At the PBEsol ΔSCF on r2SCAN+rVV10 geometries level, a surface O atom (bonded to H and Si, and to Hf of the adsorbate; level with the adsorbate-free surface's top heavy atom) beside the adsorbed product of the step O-HfI3* + NH3 → O-HfI2(NH2)* + HI (earlier: HfI4 binds at O-H and loses I as HI) on SiO2(101) (α-cristobalite, single SiOH: 4.9 nm⁻²) (at a coverage of 0.61/nm²) (remark: its lab check passed, but had no case like this; the product may have lower forms) shows an O 1s BE (vs. E_vac of the adsorbate-free surface, one-point calibration to experiment) of 539.30 eV and an O 1s chemical shift referenced to the substrate's own O 1s line of 1.36 eV.